Calculated properties

| formula | symmetry | system | functional | remark | result | lab value |
|---|---|---|---|---|---|---|
| LaCmCl6 | P-6, no. 174 | - | r2SCAN | - | magnetization M 0.88 μB/atom | - |
| Al5CuNi2 | R3m, no. 160 | (11-20) slab, 6.9 Å thick layer | HSE03 | - | work function Φ 4.27 eV | - |
| CoFeMnV | F-43m, no. 216 | (110) slab, 6.0 Å thick layer | r2SCAN | doubtful | mean nearest-neighbour distance 2.464 Å; height difference between the highest and lowest nuclei in the film 4.228 Å; minimum interatomic distance 2.400 Å | - |
| PdPtTe4 | C2/m, no. 12 | (110) slab, 4.0 Å thick layer | r²SCAN+D3(BJ) | doubtful: it includes the strain energy of another functional's geometry | surface formation energy 0.68 J m-2 | - |
| Ga4As3Sb | Pmm2, no. 25 | neutral As vacancy (site 2 of 2), 32 atoms/cell | HSE06 | - | computed occupied-unoccupied gap 0.000 eV | - |
| PdRh2Sb | I4/mmm, no. 139 | neutral Sb vacancy, relative to the pure elements, supercell of 32 atoms | PBEsol | - | defect formation enthalpy ΔH_f 3.94 eV | - |
| Ba4LiCu2AgAs4 | Cm | - | HSE06 | - | computed VBM–CBM gap 0.65 eV | - |
| Ni2YCaAs2 | P-3m1, no. 164 | neutral As vacancy, 24 atoms/cell | PBEsol | - | DOS near E_F (about ±0.4 eV) 0.602 states/eV per atom | - |
| Al3AuPt2Zr3 | P31m, no. 157 | substitutional Ni impurity at the Pt site, on 1 of 6 sublattice sites | r²SCAN+rVV10 | - | substitution energy 1.47 eV | - |
| AlIn6Mg5 | Immm, no. 71 | (001) slab, 20.4 Å thick layer | r2SCAN | - | surface formation energy 0.62 J m-2 | - |
| TiFeIrGa | F-43m | - | MACE-MPA-0 (machine-learned potential) | - | formation enthalpy -0.58 eV atom⁻¹ | - |
| MnFeGa | I4mm | (110) surface, 9.2 Å film | PBEsol | doubtful: the cells may be in different spin or electronic states, so their differences needn't come from the stated change | maximum site-projected spin moment 2.534 μ_B | - |
| Cs4AgI3 | Cmmm | Zn substituting for Ag, 1 in 4 | r2SCAN | doubtful: two programs disagree under PBEsol | maximum site-projected spin moment 0.359 μ_B | - |
| Ta5Si3 | Fmmm, no. 69 | substitutional Fe impurity at the Si site (10-fold site), on 1 of 12 sublattice sites | PBEsol | - | substitution energy 1.96 eV | - |
| Cu2GeS3 | Imm2, no. 44 | substitutional O impurity at the S site (next to 2 Cu and 2 Ge), on 1 of 15 sublattice sites | HSE06 | doubtful: it includes the strain energy of another functional's geometry | substitution energy -0.77 eV | - |
| ZrSc3N4 | Pm-3m | - | PBEsol | - | DOS near E_F (about ±0.4 eV) 0.149 states/eV per atom | - |
| TiTa2NbC4 | P4/mmm | (110) surface, 6.6 Å film | r²SCAN+SOC | doubtful | DOS near E_F (about ±0.2 eV) 0.258 states/eV per atom | - |
| Al2In3PSb4 | R3m, no. 160 | (11-20) slab, 6.6 Å thick layer | HSE12s | doubtful: it includes the strain energy of another functional's geometry | surface formation energy 0.55 J m-2 | - |
| Li4Ca3Si2N6 | C2/m | O substituting for N (4-fold site), 1 in 12 | PBEsol+D3(BJ) | - | computed largest eigenvalue gap in the neighborhood of the Fermi level 2.184 eV; computed occupied-unoccupied gap 0.000 eV | - |
| WO3 | P-421m | Ge substituting for W, 1 in 8 | DSH | doubtful | computed largest eigenvalue gap in the neighborhood of the Fermi level 1.947 eV | undoped WO3 (P21/c): band gap = 2.7 eV |
| Ag2SnTe3 | Cc | neutral Ag vacancy (site 1 of 2), 36-atom cell | PBEsol | - | average displacement of first-nearest-neighbor atoms away from the defect site -0.252 Å; maximum host-atom displacement 0.324 Å | - |
| Ti6InBi | Amm2 | neutral Ti vacancy (site 4 of 4), 32-atom cell, from the pure elements | PBEsol | - | defect formation enthalpy ΔH_f 1.40 eV | - |
| Al2SSe2 | I41md, no. 109 | - | r²SCAN+rVV10 | - | computed largest eigenvalue gap in the neighborhood of the Fermi level 3.023 eV; computed occupied-unoccupied gap 3.023 eV | - |
| ScPtCu | I4mm | (110) surface, 9.5 Å film | BEEF-vdW | - | computed VBM–CBM gap 0.00 eV | - |